When an Al atom (bonded to 5 O at 1.76 to 1.90 Å; 4.6 Å from the defect's centre; 3.3 Å into the amorphous Al2O3 from the other interface) at an O vacancy with added H (charge +3; 3.7 Å into the amorphous Al2O3 from the interface) in a stack of amorphous Al2O3 on amorphous InGaZn4O7 is calculated with r2SCAN ΔSCF on HSE06 geometries (remark: atoms' shifts narrowly missed their lab check; one small model of the interface; includes a wider rearrangement of the stack; atoms move off their sites; the passivant doesn't stay bonded at the defect; a lower structure may be missing; the frozen core made Al's shifts 12% off in test molecules), the Al 2p core-level shift relative to the same atom in the defect-free structure is 0.76 eV.
We ran HSE06 on interstitial O near the interfaces of Hf₀.₅Zr₀.₅O₂ over SiO₂ on Si(001) (1.7 Å into the amorphous Hf0.5Zr0.5O2 from interface 2, the first interface of SiO2 with Hf0.5Zr0.5O2, bonded to 1 Si + 1 Zr at charge -2) (remark: one site in one model; the defect moves or rebonds away from this site) and found that its total spin magnetization in charge state -2 is 0.00 μ_B, its nearest-neighbour distance of the O atom (O–Si), q = -2 is 1.596 angstrom and its intrinsic atomic orbital (IAO) partial charge of O in charge state -2 is -0.88 e.